DFT results

R3m InGaZnO4 with 11.1% of the Ga atoms replaced by V (1.4×10²¹ cm⁻³) (Ga and Zn on separate crystal planes, periodically arranged neutral dopants, cell fixed to the undoped r2SCAN one, site point group m, spin-orbit interaction omitted) was studied in r2SCAN meta-GGA (remark: not checked against measurements; another form is close in energy, and other methods may prefer it; one dopant per cell can't show mixed charge states), where its number of free carriers per dopant in the host's bands equals 0.00.
Within TASK on r²SCAN geometries, cubic SrTiO3 (Pm-3m) doped with Si on 3.7% of the Ti sites (6.2×10²⁰ cm⁻³) (neutral dopants arranged periodically, fixed undoped r2SCAN cell, without spin-orbit interaction) (remark: not checked against measurements) is found to have a number of free carriers per dopant in the host's bands of 0.00.
oxygen-doped GaAlAs2 (P-4m2) with [O_As] = 1.4×10²¹ cm⁻³ (6.25% of that sublattice) (ordered alloy, periodic array of neutral dopants, at the undoped r2SCAN lattice, site symmetry mm2, no spin-orbit coupling) was studied in TASK on r²SCAN geometries (remark: not checked against measurements; another form is close in energy, and other methods may prefer it; one dopant per cell can't show mixed charge states), where its number of free carriers per dopant in the host's bands equals 0.00.
Within HSE06 on r²SCAN geometries, α-Ga2O3 (R-3c) with Ti on 6.25% of the Ga sites (2.6×10²¹ cm⁻³) (periodic array of neutral dopants, at the undoped r2SCAN lattice, site symmetry 1, no spin-orbit coupling) (remark: not checked against measurements; another form is close in energy, and other methods may prefer it; one dopant per cell can't show mixed charge states) is found to have a number of free carriers per dopant in the host's bands of 0.00.
Within TASK on r²SCAN+rVV10 geometries, fluorine-doped 2H-MoSe2 (P63/mmc) at a doping level of 3.2×10²⁰ atoms/cm³ (1% Se-site substitution) (layered bulk, q = 0 dopants in a periodic supercell, cell fixed at the host r2SCAN+rVV10 lattice, dopant site m, spin-orbit coupling not included) (remark: not checked against measurements; another form is close in energy, and other methods may prefer it; one dopant per cell can't show mixed charge states) is found to have a number of free carriers per dopant in the host's bands of 0.00.
Zn2SnO4 (P4122) with Ge on 25% of the Sn sites (3.1×10²¹ cm⁻³) (periodic array of neutral dopants, at the undoped r2SCAN lattice, no spin-orbit coupling) was studied in r2SCAN meta-GGA (remark: not checked against measurements), where its number of free carriers per dopant in the host's bands equals 0.00.
heavily tin-doped GaN (P63mc, 2.78% of the nitrogen replaced, 1.2×10²¹ dopant atoms/cm³) (neutral dopants arranged periodically, fixed undoped r2SCAN cell, without spin-orbit interaction) was studied in r2SCAN meta-GGA (remark: not checked against measurements; one dopant per cell can't show mixed charge states), where its number of free carriers per dopant in the host's bands equals 0.00.
InAlP2 (P-4m2) with C on 6.25% of the Al sites (6.8×10²⁰ cm⁻³) (ordered alloy, periodic array of neutral dopants, at the undoped r2SCAN lattice, site symmetry m, no spin-orbit coupling) was studied in r2SCAN meta-GGA (remark: not checked against measurements; another form is close in energy, and other methods may prefer it; one dopant per cell can't show mixed charge states), where its number of free carriers per dopant in the host's bands equals 0.00.
ruthenium-doped 2H-MoSe2 (P63/mmc) at a doping level of 6.7×10²⁰ atoms/cm³ (4.17% Mo-site substitution) (bulk van der Waals crystal, ordered neutral dopants, lattice fixed at undoped-host r2SCAN+rVV10 values, mm2 (C2v) site, without spin-orbit coupling) was studied in LAK on r²SCAN+rVV10 geometries (remark: not checked against measurements; another form is close in energy, and other methods may prefer it; one dopant per cell can't show mixed charge states), where its number of free carriers per dopant in the host's bands equals 0.00.
Within TASK on r²SCAN geometries, GaN (space group P63mc) with 1.39% Bi occupancy of the N sites (6.1×10²⁰ Bi atoms per cm³) (neutral dopants arranged periodically, fixed undoped r2SCAN cell, without spin-orbit interaction) (remark: not checked against measurements) is found to have a number of free carriers per dopant in the host's bands of 0.00.
Within r²SCAN on r²SCAN+rVV10 geometries, germanium-doped 2H-WSe2 (P63/mmc) at a doping level of 6.7×10²⁰ atoms/cm³ (2.08% Se-site substitution) (bulk layered structure, periodically repeated neutral impurities, r2SCAN+rVV10 lattice of the pure host, spin-orbit coupling not included) (remark: not checked against measurements; one dopant per cell can't show mixed charge states) is found to have a number of free carriers per dopant in the host's bands of 0.00.
Within LAK on r²SCAN+rVV10 geometries, O-doped 2H-MoTe2 (P63/mmc, 6.25% of Te sites substituted, 1.6×10²¹ cm⁻³) (bulk layered structure, periodically repeated neutral impurities, r2SCAN+rVV10 lattice of the pure host, spin-orbit coupling not included) (remark: not checked against measurements) is found to have a number of free carriers per dopant in the host's bands of 0.00.